First-principles data

The band of the symmetric C-H stretch of CH2 bonded to two C (one mode per cell) at the reacting site after the step Ru(chd)(CO)3 → Ru(chd)(CO)2* + CO (chd = 1,3-cyclohexadiene) on α-cristobalite SiO2(101) with 4.9 single silanols per nm² (1.6 nm² cell) was studied in rev-vdW-DF2 (remark: such values missed their lab check in r2SCAN+rVV10; the product may have lower forms), where its harmonic wavenumber equals 2918 cm-1.